{"compound": "Ni₃Sb₂Se₂", "space_group": "C2/m, monoclinic", "method": "r²SCAN", "mean Bader basin volume (Ni) [Å³]": 12.0, "mean Bader basin volume (Sb) [Å³]": 22.6, "mean Bader basin volume (Se) [Å³]": 22.0}
{"compound": "HoAg2In", "space_group": "Fm-3m", "method": "r²SCAN", "unscreened plasma energy of free electrons [eV]": 4.99, "lowest plasmon [eV]": 11.85, "sunlight absorbed by an opaque piece [%]": 43, "daylight through a 10 nm film [%]": 24, "mean interband ε2 from 800 to 2500 nm": 19}
{"compound": "AuBa₂Sr₂", "space_group": "P4/mmm, tetragonal", "method": "r²SCAN", "field gradient Vzz (Sr) [×10²¹ V/m²]": -6.41, "field gradient's asymmetry (Sr)": 0.03, "quadrupole coupling size (Sr) [MHz]": 47.3, "highest NQR line (Sr) [MHz]": 7.88}
{"compound": "La3Au4Ga4", "space_group": "Immm", "method": "r²SCAN", "unscreened plasma energy of free electrons [eV]": 4.09, "least unscreened plasma energy over polarisations [eV]": 2.86, "lowest plasmon [eV]": 12.54, "plasmonic quality −ε1/ε2 at 633 nm": 0.28, "sunlight absorbed by an opaque piece [%]": 40, "daylight through a 10 nm film [%]": 33}